Computed values

DFT-r2SCAN gives CrRh₂Pt₃ (Fddd) a ΔEf of -0.19 eV per atom. DFT-r2SCAN gives K₄(H₆TeO₆)(P₄O₁₂)·2H₂O (C2/c) a ΔEf of -1.76 eV per atom. r2SCAN+rVV10 predicts that Fr₂NaSbBr₆ (Fm3̄m) has a ΔEf of -1.48 eV per atom. DFT-r2SCAN predicts that CaPd₇As₂ (I4/mmm) has a ΔEf of -0.49 eV per atom. DFT-r2SCAN gives SrLa₄Al₅ (P4/mmm) a ΔEf of -0.32 eV per atom. DFT-r2SCAN predicts that Pd7Ag4Au (P-1) has a ΔEf of -0.06 eV per atom. DFT-r2SCAN gives Y2MnO2Se2 (P-4m2) a ΔEf of -2.69 eV per atom. r2SCAN+rVV10 predicts that La₄YAs₅ (I4/m) has a ΔEf of -1.82 eV per atom.